Simulation summary

compound, case, method, remark, log10 of the upper limit to the high-pressure-limit rate constant (s⁻¹) at 200 °C, log10 of the upper limit to the high-pressure-limit rate constant (s⁻¹) at 300 °C, log10 of the upper limit to the high-pressure-limit rate constant (s⁻¹) at 400 °C
the gas-phase reaction TaBr2 → TaBr + Br, -, a collision-limit estimate on r2SCAN-D4//PBE0-D3(BJ), not checked against measurements; a ground state's spin is unsure; spin-orbit coupling is treated only roughly, -35.5, -26.4, -20.1
gas-phase reaction GeMe4 → GeMe3 + Me, -, a collision-limit estimate on ωB97M-V//PBE0-D3(BJ), not checked against measurements, -18.2, -11.7, -7.2
gas-phase reaction SiH3(iPr) → SiH3 + iPr, -, a collision-limit estimate on r2SCAN-D4//PBE0-D3(BJ), not checked against measurements, -14.3, -8.5, -4.4
the gas-phase reaction VHCl3 → VCl3 + H, -, a collision-limit estimate on ωB97M(2)//PBE0-D3(BJ), not checked against measurements, -4.5, -0.9, 1.6
gas-phase reaction GaI2 → GaI + I, -, a collision-limit estimate on ωB97M-V//PBE0-D3(BJ), not checked against measurements, 5.5, 7.2, 8.4
gas-phase reaction Ge(NMe2)2(OiPr)2 → Ge(NMe2)(OiPr)2 + NMe2, -, a collision-limit estimate on CCSD(T)//PBE0-D3(BJ), not checked against measurements, -15.3, -9.0, -4.6
the gas-phase reaction InH2Ph → InH2 + Ph, -, a collision-limit estimate on CCSD(T)//PBE0-D3(BJ), not checked against measurements, -16.6, -10.6, -6.4
the gas-phase reaction SiCl3(NMe2) → SiCl2(NMe2) + Cl, -, a collision-limit estimate on PBE0-D3(BJ), not checked against measurements, -32.3, -23.6, -17.6
gas-phase reaction Ge(allyl)2 → Ge(allyl) + allyl, -, a collision-limit estimate on ωB97M-V//PBE0-D3(BJ), not checked against measurements, -3.1, 0.8, 3.5
gas-phase reaction GeMe3(OtBu) → GeMe3 + OtBu, -, a collision-limit estimate on ωB97M(2)//PBE0-D3(BJ), not checked against measurements, -24.5, -16.8, -11.4
gas-phase reaction AuCl(vtms) → AuCl + SiMe3(vinyl), vtms: vinyltrimethylsilane, a collision-limit estimate on r2SCAN-D4//PBE0-D3(BJ), not checked against measurements, -7.4, -2.9, 0.3
the gas-phase reaction PdCl2(cod) → PdCl(cod) + Cl, "cod: 1,5-cyclooctadiene", a collision-limit estimate on PBE0-D3(BJ), not checked against measurements, -13.7, -8.2, -4.3
the gas-phase reaction PbCl3 → PbCl2 + Cl, -, a collision-limit estimate on ωB97M(2)//PBE0-D3(BJ), not checked against measurements, 5.4, 7.3, 8.7
gas-phase reaction Fe(acac)2 → Fe(acac) + acac, acac: acetylacetonato, a collision-limit estimate on r2SCAN-D4//PBE0-D3(BJ), not checked against measurements; a ground state's spin is unsure, -33.4, -24.0, -17.3
gas-phase reaction GeF2(OH)2 → GeF(OH)2 + F, -, a collision-limit estimate on r2SCAN-D4//PBE0-D3(BJ), not checked against measurements, -39.5, -29.6, -22.6
gas-phase reaction BMeCl2 → BMeCl + Cl, -, a collision-limit estimate on r2SCAN-D4//PBE0-D3(BJ), not checked against measurements, -37.0, -27.5, -20.8
gas-phase reaction Mg(nPr)Cl → MgCl + nPr, -, a collision-limit estimate on PBE0-D3(BJ), not checked against measurements, -6.9, -2.5, 0.5
gas-phase reaction Ba(iPr-fmd)2 → Ba(iPr-fmd) + iPr-fmd, "iPr-fmd: N,N'-diisopropylformamidinato", a collision-limit estimate on ωB97M-V//PBE0-D3(BJ), not checked against measurements, -24.8, -16.8, -11.1
gas-phase reaction [Al(SiH3)3]2 → 2 Al(SiH3)3, -, a collision-limit estimate on PBE0-D3(BJ), not checked against measurements, 6.4, 9.0, 10.8
gas-phase reaction BMe2(CH2Ph) → BMe2 + CH2Ph, -, a collision-limit estimate on PBE0-D3(BJ), not checked against measurements, -20.7, -13.6, -8.6
the gas-phase reaction TiCl3(OMe) → TiCl3 + OMe, -, a collision-limit estimate on r2SCAN-D4//PBE0-D3(BJ), not checked against measurements, -25.6, -17.8, -12.4
gas-phase reaction MoCl5 → MoCl4 + Cl, -, a collision-limit estimate on r2SCAN-D4//PBE0-D3(BJ), not checked against measurements, -5.6, -1.8, 0.9
gas-phase reaction V(O)H3 → V(O)H2 + H, -, a collision-limit estimate on CCSD(T)//PBE0-D3(BJ), not checked against measurements; a large T1 diagnostic, -7.1, -2.8, 0.1
gas-phase reaction SnMe3(hmds) → SnMe3 + hmds, hmds: bis(trimethylsilyl)amido, a collision-limit estimate on PBE0-D3(BJ), not checked against measurements, -15.8, -9.4, -4.9
the gas-phase reaction BCl → B + Cl, -, a collision-limit estimate on ωB97M(2)//PBE0-D3(BJ), not checked against measurements, -40.9, -31.0, -24.1
gas-phase reaction MgEtCl → MgCl + Et, -, a collision-limit estimate on ωB97M-V//PBE0-D3(BJ), not checked against measurements, -8.7, -4.0, -0.7
gas-phase reaction Mo(NtBu)2Me2 → Mo(NtBu)2Me + Me, -, a collision-limit estimate on r2SCAN-D4//PBE0-D3(BJ), not checked against measurements, -12.0, -6.6, -2.9
gas-phase reaction Cu(nacnac)(C2H4) → Cu(nacnac) + C2H4, "nacnac: N,N'-dimethyl-2,4-pentanediiminato", a collision-limit estimate on ωB97M(2)//PBE0-D3(BJ), not checked against measurements, 2.6, 5.3, 7.3
the gas-phase reaction ZnMe(OH) → ZnMe + OH, -, a collision-limit estimate on r2SCAN-D4//PBE0-D3(BJ), not checked against measurements, -29.1, -21.1, -15.4
gas-phase reaction [GaCl2(OAc)]2 → 2 GaCl2(OAc), -, a collision-limit estimate on ωB97M(2)//PBE0-D3(BJ), not checked against measurements, 9.5, 11.5, 12.9
gas-phase reaction TeCl(NMe2) → TeCl + NMe2, -, a collision-limit estimate on ωB97M(2)//PBE0-D3(BJ), not checked against measurements; spin-orbit coupling is treated only roughly, -4.0, -0.1, 2.6
gas-phase reaction AsCl2(NEtMe) → AsCl2 + NEtMe, -, a collision-limit estimate on ωB97M-V//PBE0-D3(BJ), not checked against measurements, -7.4, -2.7, 0.6